First-principles data

With r2SCAN+U, we obtain for monoclinic MnO4Rh (space group #14) an electrons per atom (filled shells, Mn 3d) of 4.8, a band centre from the Fermi level (filled shells, Mn 3d) of -4.97 eV, an electrons per atom (filled shells, Rh 4d) of 6.9, a band centre from the Fermi level (filled shells, Rh 4d) of -3.69 eV, an electrons per atom (filled shells, O 2p) of 4.9 and a band centre from the Fermi level (filled shells, O 2p) of -4.25 eV.